crystal  space group  case  method  remark  highest-frequency Γ mode without LO–TO splitting [cm^-1]
osmium(VIII) oxide  I-42m  external pressure of 8 GPa  PET-OMat-S+D3(BJ) (machine-learned potential)  without LO-TO splitting  1025